[DFT-HSE06] corundum (alumina), As atom occupying an Al lattice site, charge +1, spin 1/2, about C3 symmetry, nucleus: O with 4 Al at 1.86 to 1.98 Å, 4.17 Å from the atom with the most spin, mean of 3 alike (remark: this charge is never the stable one): ¹⁷O HFC principal value A_ii (lowest in magnitude) = -3.33 MHz, ¹⁷O HFC principal value A_ii (second largest in magnitude) = -3.39 MHz, oxygen-17 hyperfine interaction tensor eigenvalue farthest from zero = -6.61 MHz, A_iso^core(¹⁷O) = 0.73 MHz